DFT results

ωB97X-D3(BJ) gives an intermediate in the gas-phase ligand-exchange reaction HfF4 + Al(CH3)2Cl → HfClF3 + Al(CH3)2F (singlet, with both the old and the new bonds) a d(Hf–F) for the bond broken by the reaction of 2.19 Å, a Mayer bond order of the Hf–F bond broken in the reaction of 0.39, a d(Al–Cl) for the bond broken by the reaction of 2.25 Å, a Mayer bond order of the Al–Cl bond broken in the reaction of 0.72, a Hf–Cl distance (bond formed in the reaction) of 2.65 Å and a MBO of the Hf–Cl bond that forms in the reaction of 0.46.